Computed values

| Crystal | Case | Functional | Remark | Harmonic wavenumber [cm-1] |
|---|---|---|---|---|
| α-cristobalite SiO2(101) surface with 4.9 single silanol groups per nm² | band of the O-H stretch of weakly hydrogen-bonded OH bonded to Si and Sn (one mode per cell) at the reacting site after the step Sn-O-H* + HfCl4 → Sn-O-HfCl3* + HCl (earlier: SnCl4 binds at O-H and loses Cl as HCl, then H2O replaces the grafted group's Cl with OH, releasing HCl (three times)), slab model with a cell area of 1.6 nm² | rev-vdW-DF2 | such values missed their lab check in r2SCAN+rVV10; the product may have lower forms | 3357 |